GaMo₄B₄ (#115) / r²SCAN / volume 10.7 Å³/atom
silver aluminum disulfide (AgAlS₂) (#115), (112) face / r2SCAN+rVV10 / IP 6.20 eV
aluminium phosphide (AlP) (#136) / r2SCAN+rVV10 / total magnetic moment per atom 0.00 μ_B/atom
Ir₂Fe (#71), (015) face / r²SCAN / surface energy γ 2.36 J/m^2